First-principles data

Task: estimate the PBE0-D3(BJ)//ωB97X-D3(BJ) result for ion-pair production in the gas phase (e + CHF2O → HCOF⁺ + F⁻ + e) (parent molecule: difluoromethoxy radical) (remark: not checked against measurements).
Answer: thermochemical threshold energy at 0 K 10.14 eV

Q: What does HSE06 give for a C dangling bond (backed by three Si) near the interface of SiO2 on 4H-SiC(11-20) (0.9 Å into the 4H-SiC from interface 1) (remark: one site in one model)?
A: The net spin moment (charge state -1) is 0.00 μB, the length of the C atom's shortest bond, to Si (charge state -1) is 1.764 Å and the intrinsic atomic orbital (IAO) charge of the C atom (charge state -1) is -1.22 e.

Q: What does PBEsol on HSE06 geometries give for an Al-on-Si substitution (Al_{Si}) in α-quartz silica (charge 0, spin 1/2, about C1 symmetry, nucleus: O with 1 Si at 1.60 Å and 1 Al at 1.71 Å, 2.67 Å from the atom with the most spin) (remark: HSE06, which gave the structure, may spread the hole too far; the sign means little, as η is near 1)?
A: The quadrupole coupling eQVzz/h of ¹⁷O is -2.43 MHz.

Q: What does PBE0-D3(BJ)/SMD//B3LYP-D4 give for the attack of HF2⁻ in water that breaks the Si-Si dimer bond (Si(OH)-Si) of a nine-atom Si(100) cage capped with H (a silicon cluster model) (3 extra explicit H2O, [etchant] = 1 M, associative pathway) (remark: this method missed its lab check; the change with temperature is unreliable)?
A: The log10 of the Eyring rate per bond in s⁻¹ (80 °C, 1 mol/L of etchant) is 2.9.

Task: estimate the RPBE//r²SCAN+rVV10 result for the reaction Hf* + F* + Hacac(g) → Hf(acac)* + HF(g) at the added Hf atom (originally bonded to 6 F) on HfF4(100) surface with one added formula unit of HfF4 (surface area of 1.52 nm² per cell) (remark: not checked against measurements).
Answer: reaction energy of the ligand's uptake -0.51 eV

Q: What does transition-state theory on HSE06-D3(BJ)//r²SCAN+rVV10 give for the reaction O-H* + Hf(NMe2)4 → O-Hf(NMe2)3* + HNMe2 (Hf(NMe2)4 = tetrakis(dimethylamido)hafnium) at a full inhibitor layer of trimethoxy(propyl)silane (bound by Si(nPr)(OMe)3 + H* → SiC5H13O2* + CH4O; 1.6 per nm²) on amorphous Ta2O5 with 4.7 OH/nm² (1.27 nm² supercell, gas pressure 10 Pa) (remark: not checked against measurements; one patch of a glass that a learned potential made; other bonds change too; the slab has a lower form; with estimated vibrations)?
A: The log10 of the net rate per site in s⁻¹, ignoring competing reactions (150 °C) is 4.1, the log10 of the net rate per site in s⁻¹, ignoring competing reactions (250 °C) is 4.0 and the log10 of the net rate per site in s⁻¹, ignoring competing reactions (350 °C) is 3.1.

Q: What does transition-state theory on RPBE//r²SCAN+rVV10 give for the etch step ClF3(g) → ClF2 (near the surface, with no covalent bond to it) + F (on 1 S), where the ClF2 is held as an anion (ClF3 breaking its Cl-F bond) on monolayer WS2 (1.39 nm² cell) (remark: not checked against measurements)?
A: The log10 of the rate of crossing the barrier in s⁻¹ (from the gas at 1 Torr, per free site, 25 °C) is -2.6, the log10 of the rate of crossing the barrier in s⁻¹ (from the gas at 1 Torr, per free site, 250 °C) is -0.5 and the log10 of the rate of crossing the barrier in s⁻¹ (from the gas at 1 Torr, per free site, 600 °C) is 0.8.

Q: What does r²SCAN+rVV10//rev-vdW-DF2 give for CH3NCH adsorbed on Si-terminated TiSi(210) (axes b < c < a) (remark: the same calculation in rev-vdW-DF2 missed its lab check)?
A: The formation energy (against CH4(g), NH3(g) and H2(g)) is 2.24 eV.

Task: estimate the rev-vdW-DF2 result for the reaction Ru(dmpd)* + O* → Ru* + CH3C(CH2)CHC(CH3)CH2O* on Ru(0001) (dmpd: 2,4-dimethylpentadienyl) (remark: the saddle is only one stage's, and another may be higher; DFT didn't follow the whole path; the saddle is mainly another motion than the bond's breaking).
Answer: Ru-C distance in the transition state (breaking bond) 2.11 Å, C-O distance in the transition state (forming bond) 1.44 Å, magnitude of the transition state's imaginary frequency (rigid slab) 75 cm-1, net Bader charge on the adsorbate in the transition state -0.50 e and zero-point correction to the forward barrier -0.01 eV

Q: What does DD-RSH-CAM give for a Si-on-F substitution (Si_{F}) in fluorite calcium fluoride (remark: the host's gap may be too wide)?
A: The transition level above valence band (-1/-2) is 10.58 eV, the transition level below conduction band (-1/-2) is 2.76 eV, the transition level above valence band (-2/-3) is 11.00 eV and the transition level below conduction band (-2/-3) is 2.34 eV.

Task: estimate the HSE06 on r²SCAN geometries result for an In atom (bonded to 6 O; 3.12 Å from the defect) at interstitial H (charge -1; as a hydroxyl; nearest metals In at 2.7 Å, In at 2.8 Å, In at 2.9 Å, In at 3.0 Å and Zn at 3.1 Å) in non-crystalline In–Ga–Zn oxide with [In]:[Ga]:[Zn] = 3:1:1 (remark: such values missed their lab check, which had only other elements; a learned potential made the glass; metals trap two of the electrons, and in HSE06 such forms are almost never as stable as charge +1; includes a lasting rearrangement of the glass).
Answer: quadrupole coupling C_Q of ¹¹⁵In 210 MHz

Task: estimate the ωB97M-V without VV10//ωB97X-D3(BJ) result for gaseous ZnMe(NHtBu) (name: (tert-butylamido)(methyl)zinc).
Answer: dipole moment 0.13 D